Calculated properties

Crystal & Symmetry & Case & Theory & Remark & Result \\
\hline
NbCoRu & No. 194 & - & DFT-r2SCAN & - & mean spins by Hirshfeld partitioning (Co) 0.66 μB \\
ZnIn$_{2}$SeS$_{3}$ & No. 1 & - & r2SCAN+rVV10 & - & rms vibrational amplitude of Se in the a direction at 298 K 0.111 Å; rms vibrational amplitude of Se in the b direction at 298 K 0.105 Å; root mean square atomic displacement (Se, ∥ c, 298 K) 0.112 Å; rms vibrational amplitude of S in the a direction at 298 K 0.110 Å; rms vibrational amplitude of S in the b direction at 298 K 0.111 Å; root mean square atomic displacement (S, ∥ c, 298 K) 0.107 Å \\
NbMn2Pt & P4/mmm & - & r2SCAN + SOC & - & orbital moment of Nb for c-axis magnetisation -0.028 μB; orbital moment of Mn for c-axis magnetisation 0.033 μB; manganese orbital moment m$_{orb}$ for S ∥ a 0.022 μB \\
Pd2PtGa8 & C2/m & - & DFT-r2SCAN & - & electric field gradient V$_{zz}$ at Pt 4.45 ×10²¹ V/m²; EFG asymmetry parameter η at the Pt site 0.02 \\
HgNpO$_{2}$(TeO$_{3}$)$_{2}$ & No. 12 & - & r2SCAN+rVV10 & - & electric field gradient V$_{zz}$ at Hg -51.5 ×10²¹ V/m²; EFG asymmetry parameter η at the Hg site 0.22; abs(C$_{Q}$) for Hg 482 MHz; frequency of the uppermost Hg NQR line 243 MHz \\
NaHF$_{2}$ & No. 166 & hole transport & HSE06 + SOC & - & peak thermoelectric power factor per relaxation time at 300 K 36 ×10¹⁰ W/(m K² s); peak thermoelectric power factor per relaxation time at 600 K 47 ×10¹⁰ W/(m K² s); peak thermoelectric power factor per relaxation time at 900 K 44 ×10¹⁰ W/(m K² s) \\
Ba2RhAu & Amm2 & 197Au Mössbauer spectrum & DFT-r2SCAN & - & gold quadrupole splitting Δ 3.28 mm/s; electric field gradient V$_{zz}$ at Au 27.6 ×10²¹ V/m²; EFG asymmetry parameter η at the Au site 0.87 \\
Sc$_{2}$GeO$_{5}$ & No. 15 & hole transport & HSE06 + SOC & - & peak thermoelectric power factor per relaxation time at 600 K 10 ×10¹⁰ W/(m K² s); peak thermoelectric power factor per relaxation time at 900 K 11 ×10¹⁰ W/(m K² s) \\
GdAu3Al7 & R-3c & - & DFT-r2SCAN & - & electric field gradient V$_{zz}$ at Au -6.18 ×10²¹ V/m²; EFG asymmetry parameter η at the Au site 0.86 \\
CrPd6Ga & P4/mmm & - & r2SCAN + SOC & - & magnetic anisotropy constant K 0.24 MJ/m³; MCA energy 0.18 meV per magnetic atom \\
Ba3PtN & P21/m & - & r2SCAN+rVV10 & - & NN Ba–N separation 2.48 Å; NN Ba–Pt separation 3.12 Å \\
Ba$_{3}$CaZn$_{2}$ & No. 123 & - & DFT-r2SCAN & - & total magnetic moment per atom 0.00 Bohr magnetons per atom \\
cubic Si (110) with a tetragonal CuGaS$_{2}$ (110) overlayer & - & - & r2SCAN+rVV10 with HSE06 band edges & not checked against measurements & electron barrier from Si into CuGaS$_{2}$ 0.42 eV \\
MgSO4 & Cmcm & V on Mg's site & r2SCAN with HSE06 band edges & - & emission linewidth at 300 K for electron capture by the +1 charge state 0.82 eV \\
orthorhombic perovskite BiInO$_{3}$ & No. 33 & - & DFT-r2SCAN & - & m*$_{pol}$ (electron) 2.2 m0 \\
tetragonal Bi$_{2}$O$_{2}$Se (101) with a rhombohedral NaYS$_{2}$ (10$\bar{1}$1) overlayer & - & - & r2SCAN+rVV10 with HSE06 band edges & - & electron barrier from Bi$_{2}$O$_{2}$Se into NaYS$_{2}$ 1.27 eV \\